{"formula": "ordered MgS0.6Se0.4", "sg": "R3m, rhombohedral", "xc": "LDA", "formation energy from the elements [eV atom⁻¹]": -1.32}
{"formula": "Hf1 O6 Pb2 Ti1", "sg": "Pmm2, orthorhombic", "xc": "r²SCAN", "remark": "doubtful: it includes the strain energy of another functional's geometry", "formation energy from the elements [eV atom⁻¹]": -2.71}
{"formula": "B1 In5 N6", "sg": "Cm, monoclinic", "xc": "PET-MAD-S 1.6 (machine-learned potential)", "formation energy from the elements [eV atom⁻¹]": -0.07}
{"formula": "Hf3 N7 Ti4", "sg": "R-3m, rhombohedral", "xc": "PBE", "formation energy from the elements [eV atom⁻¹]": -1.71}
{"formula": "Ge1 Pt5 Ru1 Si5", "sg": "Pm, monoclinic", "xc": "PBEsol", "remark": "doubtful: it includes the strain energy of another functional's geometry", "formation energy from the elements [eV atom⁻¹]": -0.61}
{"formula": "Al2InGaO6", "sg": "R3", "xc": "SevenNet-0+D3(BJ) (machine-learned potential)", "formation energy from the elements [eV atom⁻¹]": -2.43}
{"formula": "CsLaSn2O6", "sg": "I-42m", "xc": "PBEsol", "formation energy from the elements [eV atom⁻¹]": -2.09}
{"formula": "Sn2CSi", "sg": "P3m1", "xc": "LDA", "remark": "doubtful: it includes the strain energy of another functional's geometry", "formation energy from the elements [eV atom⁻¹]": 0.52}
{"formula": "Nb1 Si2 Ti1", "sg": "P-6m2, hexagonal", "xc": "PET-MAD-S 1.6 (machine-learned potential)", "formation energy from the elements [eV atom⁻¹]": -0.38}
{"formula": "As5 Ga6 P1", "sg": "Cm, monoclinic", "xc": "PET-MAD-S 1.6 (machine-learned potential)", "formation energy from the elements [eV atom⁻¹]": -0.45}
{"formula": "Co1 Ni1 Si4", "sg": "R-3m, rhombohedral", "xc": "PBE", "remark": "doubtful: it includes the strain energy of another functional's geometry", "formation energy from the elements [eV atom⁻¹]": -0.43}
{"formula": "tetradymite-type Bi2Se2Te", "xc": "r2SCAN+rVV10", "remark": "doubtful: it includes the strain energy of another functional's geometry", "formation energy from the elements [eV atom⁻¹]": -0.35, "observed": "formation enthalpy = -128 kJ/mol"}
{"formula": "wurtzite AlN", "xc": "PBE", "formation energy from the elements [eV atom⁻¹]": -1.41, "observed": "formation enthalpy = -322 kJ/mol"}
{"formula": "C1 Si1", "sg": "R3m, rhombohedral", "xc": "PET-OMAD-S (machine-learned potential)", "remark": "doubtful: it includes the strain energy of another functional's geometry", "formation energy from the elements [eV atom⁻¹]": 0.30, "observed": "C1 Si1 (cubic, F-43m): formation enthalpy = -65 kJ/mol"}
{"formula": "Mg4SSe3", "sg": "Cm", "case": "Cm order with 46% unlike pairs", "xc": "PBE", "remark": "doubtful: it includes the strain energy of another functional's geometry", "formation energy from the elements [eV atom⁻¹]": -1.27}
{"formula": "O6 Pb1 Ru2 Sr1", "sg": "Pmn21, orthorhombic", "xc": "PBEsol", "remark": "doubtful: it includes the strain energy of another functional's geometry", "formation energy from the elements [eV atom⁻¹]": -1.48}
{"formula": "Cd2 Mg1 Se1 Te2", "sg": "P3m1, trigonal", "xc": "PBE", "formation energy from the elements [eV atom⁻¹]": -0.66}
{"formula": "ordered TaW1.5Mo0.5", "sg": "Cmm2, orthorhombic", "xc": "optB88-vdW", "formation energy from the elements [eV atom⁻¹]": -0.04}
{"formula": "Cs4GaVP4", "sg": "I222", "xc": "r²SCAN", "remark": "doubtful: it includes the strain energy of another functional's geometry", "formation energy from the elements [eV atom⁻¹]": -0.58}
{"formula": "Cd2 Se2 Te3 Zn3", "sg": "Cm, monoclinic", "xc": "BLYP", "remark": "doubtful: it includes the strain energy of another functional's geometry", "formation energy from the elements [eV atom⁻¹]": -0.58}
{"formula": "Ga8 S2 Se3 Te3", "sg": "Pm, monoclinic", "xc": "PBE+D3(BJ)", "formation energy from the elements [eV atom⁻¹]": -0.49}
{"formula": "Al2 Ga1 H9", "sg": "P-3m1, trigonal", "xc": "revPBE", "remark": "doubtful: it includes the strain energy of another functional's geometry", "formation energy from the elements [eV atom⁻¹]": 0.16}
{"formula": "Ge2 Si2 Ta1 Ti3", "sg": "Pmmm, orthorhombic", "xc": "PET-OMAD-S (machine-learned potential)", "formation energy from the elements [eV atom⁻¹]": -0.48}
{"formula": "Pb1 Se6 Sn2 Sr1", "sg": "Imm2, orthorhombic", "xc": "PET-MAD-S 1.6 (machine-learned potential)", "formation energy from the elements [eV atom⁻¹]": -0.70}
{"formula": "zincblende ZnO", "xc": "LDA", "formation energy from the elements [eV atom⁻¹]": -1.72, "observed": "ZnO (zincite, P63mc): formation enthalpy = -348 kJ/mol (298 K)"}
{"formula": "Ba2GaNbO6", "sg": "Pmm2", "xc": "WC", "remark": "doubtful: it includes the strain energy of another functional's geometry", "formation energy from the elements [eV atom⁻¹]": -2.86}
{"formula": "ordered W0.25Mo0.75N", "sg": "P-6m2, hexagonal", "xc": "LDA", "formation energy from the elements [eV atom⁻¹]": -0.81}
{"formula": "LiPd", "sg": "P-6m2", "xc": "MACE-MPA-0 (machine-learned potential)", "formation energy from the elements [eV atom⁻¹]": -0.44}
{"formula": "Hf1 Si2", "sg": "P6/mmm, hexagonal", "xc": "optB88-vdW", "remark": "doubtful: it includes the strain energy of another functional's geometry", "formation energy from the elements [eV atom⁻¹]": -0.04}
{"formula": "LaCoO2S", "sg": "Pmm2", "xc": "rev-vdW-DF2", "formation energy from the elements [eV atom⁻¹]": -1.97}
{"formula": "Ba1 Hf1 S3", "sg": "P4mm, tetragonal", "xc": "PBEsol", "formation energy from the elements [eV atom⁻¹]": -1.87}
{"formula": "Au5 Pd1", "sg": "R32, rhombohedral", "xc": "PBEsol", "remark": "doubtful: it includes the strain energy of another functional's geometry", "formation energy from the elements [eV atom⁻¹]": -0.04}